Simulation summary

Formula  Symmetry  Case  Theory  Remark  Result
Ag₇In₆  R3̄m, No. 166  V_Ag× defect (6-fold site), 26-atom simulation cell  LDA  doubtful  N(E) within ~0.4 eV of EF 0.371 states/eV per atom
Hf3ZrS7Te  Pm  neutral H interstitial, 24-atom cell  LDA  -  N(E) within ~0.4 eV of EF 0.241 states/eV per atom
Zr₂WTi₂C₅  R3m, No. 160  V_C× defect (next to 3 Ti and 3 Zr), 40-atom simulation cell  PBEsol  -  N(E) within ~0.4 eV of EF 0.312 states/eV per atom
Ca₂Pt₃CuGa₄  P4̄m2, No. 115  Na_Ca defect, 1/8 substitution  r2SCAN  -  N(E) within ~0.4 eV of EF 0.424 states/eV per atom
PdPt₃Ge₂  Pmc2₁, No. 26  V_Pt× defect (site 3 of 3), 24-atom simulation cell  LDA  -  N(E) within ~0.4 eV of EF 0.234 states/eV per atom
IrAlO4  I41md  neutral N interstitial, 48-atom cell  HSE06  -  N(E) within ~0.4 eV of EF 0.158 states/eV per atom
Mo₂BC  Cmcm, No. 63  Si_C defect, 1/8 substitution  HSE06  -  N(E) within ~0.4 eV of EF 0.286 states/eV per atom
Hf₂ZrNi₂Si₃  C2/m, No. 12  -  HSE12s  -  N(E) within ~0.4 eV of EF 0.384 states/eV per atom
Fe2ZnAl  P4/mmm  -  PBEsol  -  N(E) within ~0.4 eV of EF 0.735 states/eV per atom; spin polarization ratio near the Fermi energy -55.89 %; largest atomic spin magnetic moment 2.082 Bohr magnetons
LaAuAs  P6₃/mmc, No. 194  Ag_Au defect, 1/8 substitution  TM  -  N(E) within ~0.4 eV of EF 0.652 states/eV per atom
NiVO₄  C2/m, No. 12  -  r²SCAN+rVV10  -  N(E) within ~0.4 eV of EF 0.199 states/eV per atom; spin polarization ratio near the Fermi energy 95.04 %; largest atomic spin magnetic moment 0.926 Bohr magnetons
AlB₂  P6/mmm, No. 191  Cu_Al defect, 1/18 substitution  HSE06  -  N(E) within ~0.4 eV of EF 0.085 states/eV per atom